{"formula": "RuO4 adsorbed at the bare (110) facet of In0.5Ga0.5As", "case": "undissociated, 0.69 molecules/nm²", "xc": "r2SCAN+rVV10", "remark": "the alloy is an ordered stand-in; a bond of the surface opens", "shortest bond from adsorbate Ru to surface As [Å]": 2.43, "shortest bond from adsorbate O to surface In [Å]": 2.14, "shortest bond from adsorbate O to surface Ga [Å]": 1.96, "shortest bond from adsorbate O to surface As [Å]": 1.90, "largest change in Ru-O bond length on adsorption [Å]": 0.260}